First-principles data

Compound; System; Theory; Remark; Result
monoclinic hafnia; substitutional tungsten on the hafnium site adjacent to substitutional silicon on the hafnium site, charge 0, spin 1, about C1 symmetry, nucleus: W with 7 O at 2.03 to 2.36 Å, part of the defect and with the most spin; r²SCAN on HSE06 geometries; -; net spin on the atom (in its Voronoi cell) 1.487 electrons
a-InGaZnO4 (low density, 5.24 g/cc); "Zn atom (bonded to 4 O; 2.77 Å from the defect) at an O vacancy (charge +2; the missing O was bonded to 1 In and 2 Ga; nearest metals Ga at 2.0 Å, In at 2.6 Å, Zn at 2.8 Å, Ga at 2.8 Å and Ga at 3.2 Å)"; DFT-r2SCAN; "not checked against measurements; a learned potential made the glass; includes a lasting rearrangement of the glass; without the cell's charged background, about 0.2 eV higher per unit of positive charge; with the core hole its sign may differ"; "initial-state Zn 1s binding-energy shift (relative to its element's mean in the defect-free film) 0.16 eV; initial-state Zn 1s binding-energy shift (relative to the same atom without the defect) 0.24 eV"